Simulation summary

| Compound | System | Theory | Remark | Change in adsorption energy relative to the clean surface (positive = weaker binding) [eV] |
|---|---|---|---|---|
| SiH3SiH2 adsorbed on the Mo(321) surface with 1.8 preadsorbed acetylacetonate ligands per nm² | 1.67 nm² cell, acac: acetylacetonate | optB88-vdW//rev-vdW-DF2 | the same calculation in rev-vdW-DF2 missed its lab check on clean surfaces; an adsorbate has partly split; an adsorbed state may be short-lived; the layer has a lower arrangement that the search missed; the clean surface was searched harder than the layer; the clean surface's cell may differ in width | 0.87 |